## La2Ga6Sn (#164)
DFT-r2SCAN results
V/N: 21.6 Å^3/atom

## K2CdMnBr6 (#14)
r2SCAN+U+rVV10 results
V/N: 29.3 Å^3/atom

## Tl3NpSn2Se6 (#12)
r2SCAN+rVV10 results
V/N: 28.9 Å^3/atom

## K2Ce3S6 (C2/m)
r2SCAN+rVV10 results
V/N: 29.8 Å^3/atom